DFT results

According to RPBE, the (100) surface of InGaTe5 (I-4) (4.0 Å film) (remark: doubtful: it includes the strain energy of another functional's geometry) has a surface formation energy of 0.07 J/m2.
At the MACE-MPA-0 (machine-learned potential) level, the (11-20) surface of Al3 As4 Ga1 (R3m) (4.0 Å thick layer) shows a surface formation energy of 0.61 J/m2.
At the PBE+D3 level, the (10-10) surface of WZ InP (14.3 Å thick layer) shows a surface formation energy of 0.71 J/m2. When InP (F-43m) is measured, the surface energy is 0.86 J/m² (single crystal, (110) face, indentation bend fracture).
According to revPBE, the (100) surface of Ge1 Mg1 O3 (C2/m) (6.2 Å thick layer) (remark: doubtful: it includes the strain energy of another functional's geometry) has a surface formation energy of 0.09 J/m2.
According to PET-OMat-S (machine-learned potential), the (0001) surface of Ge1 Mn3 (P63/mmc) (4.2 Å thick layer) has a surface formation energy of 1.53 J/m2.
According to DFT (PBEsol), the (010) surface of Al6 Fe1 Mo1 (C2/m) (7.3 Å thick layer) (remark: doubtful) has a surface formation energy of 1.80 J/m2.
At the DFT (PBEsol) level, the (11-20) surface of P1 W1 (P-6m2) (11.2 Å thick layer) shows a surface formation energy of 2.64 J/m2.
According to revPBE, the (11-20) surface of Ag1 Cu1 In1 Sn1 (P3m1) (4.3 Å thick layer) (remark: doubtful: it includes the strain energy of another functional's geometry) has a surface formation energy of 0.48 J/m2.
According to r2SCAN meta-GGA, the (001) surface of Al1 Ga1 S3 (C2/m) (6.8 Å thick layer) has a surface formation energy of 0.68 J/m2.
According to DFT (PBEsol), the (11-20) surface of Cd2SeTe (R3m) (4.5 Å film) has a surface formation energy of 0.24 J/m2.
At the WC level, the (001) surface of α-cristobalite-like CO2 (P41212) (7.1 Å film) shows a surface formation energy of -0.15 J/m2.
According to DFT (PBEsol), the (001) surface of face-centered cubic Ag (10.1 Å thick layer) has a surface formation energy of 1.10 J/m2. In the lab, Ag (Fm-3m) shows a mean surface energy of 1.14 J/m² (crystal-vapor).
According to DFT-LDA, the (001) surface of Al4 O8 Si1 (C2/m) (14.8 Å thick layer) (remark: doubtful: it includes the strain energy of another functional's geometry) has a surface formation energy of 2.42 J/m2.
According to MACE-MPA-0 (machine-learned potential), the (11-20) surface of Ag1 La1 O2 (R-3m) (3.8 Å thick layer) has a surface formation energy of 0.62 J/m2.
According to DFT-LDA, the (110) surface of Co1 Fe2 Ni1 (Pmmm) (6.1 Å thick layer) (remark: doubtful: it includes the strain energy of another functional's geometry) has a surface formation energy of 3.09 J/m2.
According to BLYP, the (111) surface of Mo (Im-3m) (9.9 Å film) (remark: doubtful: it includes the strain energy of another functional's geometry) has a surface formation energy of 2.35 J/m2. In the lab, Mo (bcc, Im-3m) shows a mean surface energy of 2.2 J/m².